formula, space group, system, functional, remark, result
copper (Cu), Fm3̄m, "I atom adsorption on the (100) surface, surface: vicinal (9 1̄ 1) (no reconstruction), step-edge direction: [011], terrace width: 11.4 Å, coverage: 1 I per 7.6 Å of step, adsorption site: step, coordination: 2 Cu (step edge) + 1 Cu (step foot)", PBEsol, not checked against measurements, energy relative to the most stable terrace site 0.10 eV
ruthenium aluminide (RuAl), Pm3̄m, "Cl atom adsorption on the (110) surface, bulk-terminated (5 4 1̄) vicinal surface with [11̄1] steps and 10.9 Å wide terraces, Cl in a step site with 10.3 Å of step per Cl, coordinated to 1 Al and 1 Ru of the step edge", r²SCAN+rVV10 on rescaled PBEsol geometries, "not checked against measurements; run without spin, though a magnetic state may lie lower", "E − E_terrace,min, lowest of 2 distinct values -0.30 eV; energy relative to the most stable terrace site (higher of 2 distinct values) -0.25 eV"
aluminum (Al), Fm3̄m, "N atom adsorption on the (111) surface, unreconstructed vicinal (332), close-packed B-type steps (triangular microfacet), terrace width 13.1 Å, one N per 8.5 Å of step length, N in an fcc site at the step, bound to 2 step-edge and 1 terrace Al", RPBE on rescaled PBEsol geometries, not checked against measurements, energy relative to the most stable terrace site -0.09 eV
rhodium (Rh), Fm3̄m, "H atom adsorption on the (111) surface, unreconstructed vicinal (332), close-packed B-type steps (triangular microfacet), terrace width 12.3 Å, one H per 8.0 Å of step length, H in an fcc site at the step, bound to 2 step-edge and 1 terrace Rh", r²SCAN+rVV10 on rescaled PBEsol geometries, "not checked against measurements; run without spin, though the metal is nearly magnetic", energy relative to the most stable terrace site -0.03 eV
iridium (Ir), Fm3̄m, "H atom adsorption on the (111) surface, H adsorbed at the close-packed B step (triangular microfacet) of unreconstructed stepped (332) with 12.5 Å wide terraces, coordinated to 2 edge Ir, one adsorbate every 8.1 Å along the step", RPBE on rescaled PBEsol geometries, "not checked against measurements; a single point with large forces left, so relaxing it would change the energy", energy relative to the most stable terrace site -0.08 eV
ruthenium (Ru), P6₃/mmc, "I atom adsorption on the (0001) surface, I in a mid-terrace hcp site, bound to 3 terrace Ru atoms, one I per 8.1 Å of step, close-packed A step (square microfacet), unreconstructed vicinal (011̄9) surface, alternating A and B steps, mean terrace width 10.5 Å", r²SCAN+rVV10 on rescaled PBEsol geometries, not checked against measurements, energy relative to the most stable terrace site 0.06 eV